The reaction O-H* + NbCl5 → O-NbCl4* + HCl (first ligand exchange) on (101)-oriented alpha-cristobalite SiO₂ with a silanol number of 4.9 OH/nm2 (all single silanols) (A_cell = 1.63 nm²) was studied in transition-state theory on r²SCAN+rVV10 (remark: this method missed its lab check on barriers), where its log10 of the rate of crossing the barrier in s⁻¹ (from the gas at 1 Torr, per free site, 300 °C) equals 4.1, its log10 of the rate of crossing the barrier in s⁻¹ (from the gas at 1 Torr, per free site, 400 °C) equals 3.4, its log10 of the rate constant of crossing the barrier in s⁻¹ (from the adsorbed state, 100 °C) equals 5.5, its log10 of the rate constant of crossing the barrier in s⁻¹ (from the adsorbed state, 200 °C) equals 7.0, its log10 of the rate constant of crossing the barrier in s⁻¹ (from the adsorbed state, 300 °C) equals 8.0 and its log10 of the rate constant of crossing the barrier in s⁻¹ (from the adsorbed state, 400 °C) equals 8.6.
An In atom (bonded to 5 O; 3.27 Å from the defect) at an O vacancy (charge +2; the missing O was bonded to 2 In and 1 Ga; nearest metals In at 2.4 Å, In at 2.5 Å, Ga at 2.9 Å, Ga at 3.0 Å and Zn at 3.1 Å) in amorphous InGaZnO4 of low density (5.53 g/cm³) was studied in DFT-r2SCAN (remark: not checked against measurements; a learned potential made the glass; without the cell's charged background, about 0.2 eV higher per unit of positive charge; with the core hole its sign may differ), where its initial-state In 1s binding-energy shift (relative to its element's mean in the defect-free film) equals -0.01 eV and its initial-state In 1s binding-energy shift (relative to the same atom without the defect) equals -0.06 eV.
A loss peak (mostly the Si-H stretch of SiH bonded to three Si) in the infrared difference spectrum (after less before, reacting groups only, field normal to the surface, 20 cm-1 line width) of the step Cl* + H* → HCl(g) (at two bonded surface atoms (Ge-Cl and Ge-H)) on H-terminated Si(110) (apart from the reaction site) (1.3 nm² per periodic cell) was studied in r²SCAN+rVV10 (remark: not checked against measurements; this method's intensities are noisy on Si and Ge, and weak ones by twofold or more; the product may have lower forms), where its infrared intensity lost (per cell, as that of one line of the same height) equals 13 km/mol.
As on O's site in monoclinic HfO2 in P21/c (on the O site with 3 Hf neighbours at a mean 2.08 Å, net spin 1 μB at charge +2 and 0 μB at charge +1, in a metastable form at charge +1) was studied in HSE06 + one-dimensional multiphonon theory (remark: it has rearranged away from the named sites; one charge is never the lowest (negative U); other routes probably dominate; such values missed their lab check badly, and real capture can be far faster), where its direct multiphonon capture cross-section at 300 K (electron capture at charge +2) equals 9.6e-24 cm², its direct multiphonon capture cross-section at 450 K (electron capture at charge +2) equals 1.8e-22 cm², its direct multiphonon capture coefficient at 300 K (electron capture at charge +2) equals 9e-17 cm³/s and its activation energy of the capture cross-section near 300 K (electron capture at charge +2) equals 0.16 eV.
Within DD-PBE0 on r²SCAN geometries, an interstitial Ru atom in OSG (SiCOH) with two methyl groups per three Si atoms (EF halfway between the valence and conduction band edges) (remark: not checked against measurements; the glass is a bond-switching model) is found to have a most stable charge state of 1 e.
the gas-phase dissociative ionization e⁻ + GaF2Br → GaFBr + F⁺ + 2 e⁻ was studied in PBE0-D3(BJ)//ωB97X-D3(BJ) (remark: not checked against measurements), where its thermochemical threshold energy at 0 K equals 22.37 eV.
An ordered monolayer of the sulfonic acid C18H38O3S (R-SO3H → RSO3* + ½ H2, R = octadecyl) on bare Ru(0001) substrate (molecular coverage 3.97 nm⁻², 1 per periodic cell) was studied in r²SCAN+rVV10 on rev-vdW-DF2 geometries (remark: not checked against measurements), where its reaction energy per molecule (from the uncoated surface and the gas, negative if favourable) equals -3.59 eV and its work function of the uncoated surface equals 5.17 eV.
Within r²SCAN + Boltzmann transport, bcc Mo(100) with one adsorbed N atom per cell (159 Å² surface cell) (remark: this method missed its lab check; the bare face reconstructs in this cell) is found to have a diffuseness 1 - p of electron scattering (share of drift momentum lost, 0 if specular) of 0.735, an added resistivity times thickness per surface of a thick film of 9.40 μΩ cm nm, a diffuse-scattering cross-section per defect of 16.0 Å² and a rise in resistivity times thickness over the clean surface's, scaled to one defect per nm² of 2.04 μΩ cm nm.
The reaction N-[C2H6ClSi]* + Hf(NMe2)4 → N-Hf(NMe2)3* + [C2H6ClSi]NMe2 (Hf(NMe2)4 = tetrakis(dimethylamido)hafnium) at a full inhibitor layer of dichlorodimethylsilane (bound by SiMe2Cl2 + H* → SiC2H6Cl* + HCl; 2.6 per nm²) on a-Si₃N₄ with 4.3 NH₂/nm² and 4.3 NH/nm² (1.16 nm² surface unit cell, gas-phase pressure of 10 Pa) was studied in transition-state theory on r²SCAN+rVV10 (remark: not checked against measurements; from a constrained structure, not a true saddle; its edge-sharing tetrahedra may be unusually reactive; one patch of a glass that a learned potential made; the slab has a lower form; with estimated vibrations), where its log10 of the prefactor of the reaction from the adsorbed state in s⁻¹ (250 °C) equals 8.6 and its log10 of the rate constant of the reaction from the adsorbed state in s⁻¹ (250 °C) equals -36.1.